| formula | space group | case | method | remark | formation energy E_f [eV] |
|---|---|---|---|---|---|
| trigonal La₉Co₂Sn₃ | P3̄m1 | neutral Sn vacancy (V_Sn) (site 1 of 2), 28-atom cell, from the pure elements | SG4 | doubtful: it includes the strain energy of another functional's geometry | 3.72 |
| orthorhombic NbMoSn₂S₈ | Pmm2 | neutral Mo-on-Sn antisite defect (Mo_Sn) (site 1 of 2), 24-atom cell, from the pure elements | r2SCAN+rVV10 | - | -1.59 |
| InSe2 | - | neutral Se-on-In antisite in a sheet, 24-atom cell, In-rich | DFT-PBEsol | - | 2.53 |
| Pb5S4Te | Immm | neutral S vacancy (site 2 of 2), 30-atom cell, from the pure elements | BEEF-vdW | doubtful: it includes the strain energy of another functional's geometry | 2.20 |
| tetragonal InGaAl₂N₄ | I4̄2m | neutral Al vacancy (V_Al), 32-atom cell, from the pure elements | DFT-HSE06 | doubtful: it includes the strain energy of another functional's geometry | 9.92 |
| tetragonal BaPd₂Au₄ | I4/mmm | neutral Au-on-Ba antisite defect (Au_Ba), 28-atom cell, from the pure elements | PET-OMAD-S (machine-learned potential) | - | 2.93 |
| rhombohedral Ga₃Al₄As₇ | R3 | neutral As vacancy (V_As) (site 3 of 3), 28-atom cell, from the pure elements | DFT-HSE06 | doubtful: it includes the strain energy of another functional's geometry | 4.82 |
| trigonal TiMo₂SiC₄ | P3m1 | neutral Ti vacancy (V_Ti), 32-atom cell, from the pure elements | DFT-r2SCAN | - | 5.70 |
| monoclinic Be₂Zn₄SeTe₅ | Cm | neutral Zn vacancy (V_Zn) (site 3 of 4), 36-atom cell, from the pure elements | DFT-r2SCAN | - | 2.30 |
| Sn2Ge5C | Pm | neutral Ge vacancy (site 4 of 5), 32-atom cell, from the pure elements | DFT-r2SCAN | doubtful: a label or description may not fit the structure that was computed | 0.46 |
| Sn6Ge9Si | Cm | neutral Sn vacancy (site 1 of 6), 32-atom cell, from the pure elements | DFT-PBEsol | doubtful: it relaxed to a cell whose proportions differ from the given one's by over 8% | 0.94 |
| orthorhombic In₅Al₂N₂P₅ | Imm2 | neutral Al vacancy (V_Al) (next to 4 P), 28-atom cell, from the pure elements | DFT-HSE06 | doubtful: it includes the strain energy of another functional's geometry | 4.94 |
| orthorhombic CuRh₂Sn₂ | Pmma | neutral native Sn interstitial (Snᵢ), 30-atom cell, from the pure elements | DFT-r2SCAN | - | 0.95 |
| Ga8TeSe5S2 | P3m1 | neutral S-on-Ga antisite (site 7 of 8), 48-atom cell, from the pure elements | r2SCAN+D3(BJ) | - | 2.62 |
| monoclinic Sr₃Zn₂Al₇ | C2/m | neutral Sr vacancy (V_Sr) (16-fold site), 36-atom cell, from the pure elements | DFT-r2SCAN | - | 2.07 |
| orthorhombic FeZnSnO₄ | Imma | neutral Ar in an interstitial position (Arᵢ), 28-atom cell, from the pure elements | DFT-PBEsol | - | 5.64 |
| La2PdGe2 | C2/m | neutral Ge-on-Pd antisite, 30-atom cell, from the pure elements | DFT-r2SCAN | - | 0.93 |
| tetragonal CePdSb₂ | P4/nmm | neutral Sb vacancy (V_Sb) (4-fold site), 32-atom cell, from the pure elements | OFR2 | doubtful: it includes the strain energy of another functional's geometry | 2.37 |
| orthorhombic GaAl₄P₂As₃ | Imm2 | neutral P vacancy (V_P) (next to 4 Al), 30-atom cell, from the pure elements | BEEF-vdW | - | 4.32 |
| trigonal SrMgIrO₆ | P312 | neutral O vacancy (V_O), 27-atom cell, from the pure elements | DFT-r2SCAN | - | 0.66 |
| tetragonal TaW₆Al | P4/mmm | neutral Ta vacancy (V_Ta), 32-atom cell, from the pure elements | DFT-HSE06 | doubtful: it includes the strain energy of another functional's geometry | 4.43 |
| tetragonal SrIr₂Si₂ | I4/mmm | neutral Si-on-Ir antisite defect (Si_Ir), 45-atom cell, from the pure elements | r2SCAN-L | doubtful: it includes the strain energy of another functional's geometry | 2.92 |
| tetragonal CuFeCo₄Se₈ | I4̄m2 | neutral Fe-on-Co antisite defect (Fe_Co), 28-atom cell, from the pure elements | DFT-PBEsol | not the ground state; doubtful | 0.21 |
| tetragonal TaNb₂MoCo₁₂ | I4mm | neutral Nb vacancy (V_Nb) (site 1 of 2), 32-atom cell, from the pure elements | DFT-r2SCAN | doubtful: the cells may be in different spin or electronic states, so their differences needn't come from the stated change | 2.12 |